DFT results

CdHgS2 (space group P-4m2)
functional: PET-OMat-S (machine-learned potential)
heat of formation: -0.38 eV atom⁻¹

PtPdNi2Ge4 (space group Pm)
functional: r2SCAN meta-GGA
heat of formation: -0.34 eV atom⁻¹

HfZrTi2Ge2Si6 (space group C2)
functional: SCAN
remark: doubtful: it includes the strain energy of another functional's geometry
heat of formation: -0.47 eV atom⁻¹

HfSi2C3 (space group P3m1)
functional: PET-OMat-S (machine-learned potential)
heat of formation: -0.07 eV atom⁻¹